Calculations on the intermediate in the aqueous cleavage of the In-N bond of [In(OH)3-NH2]⁻ (a cluster model of InN in an alkali) by HF with H3O⁺ (3 further explicit waters, etchant at 1 mol/L, its parts already together, a path on which the metal first binds the new group; at this point: with the bond whole and a new group other than water on the metal) with B3LYP-D4/C-PCM yield a distance between the central In and the leaving N of 2.284 Å, an In-F bond length (entering group) of 2.095 Å and an entering group–reaction centre–leaving group bond angle of 94 degrees.
Calculations on the intermediate of the InCl2(H2O)-NH2 + HCl reaction (InN cluster model, In–N cleavage, in water) (3 further explicit waters, etchant at 1 mol/L, its parts already together, a path on which the metal first binds the new group; at this point: with the bond whole and a new group other than water on the metal) with B3LYP-D4/C-PCM yield a distance between the central In and the leaving N of 2.268 Å.